Simulation summary

formula; space group; system; theory; remark; result
Mo9Nb2Ti; No. 71; -; SevenNet-l3i5 (machine-learned potential); -; lowest optical phonon frequency at Γ (imaginary shown as negative) 101.7 cm-1
Ni7PtCoMn3; No. 25; -; GGA-PBEsol; -; formation energy per atom -0.09 eV per atom
AlGaInSb3; No. 8; +3% uniaxial strain along [001]; GGA-PBEsol; doubtful: the gap is so narrow that the bands may be crossed or inverted; calculated direct band gap 0.132 eV
C2Br6Zn; P21/c; at 2 GPa; HLE17; -; electron effective mass m* 1.20 m_0
ZnAu2PdY4; No. 166; +2% uniaxial strain along [11-20]; PBEsol+DMFT; -; "largest persistent d-electron local moment in the paramagnet 0.019 Bohr magnetons; maximum short-time (τ = 0) d-shell moment 0.729 Bohr magnetons; mass enhancement factor 1.001"
Ca2MoAgO6; C2/m; -; MACE-MPA-0 (machine-learned potential); -; bulk modulus 82 GPa
C6F15P; R-3; at 4.5 GPa; rVV10; -; calculated E_gap 4.51 eV
ZnMgBa2N; No. 123; -; SCAN+rVV10; -; calculated E_gap 0.00 eV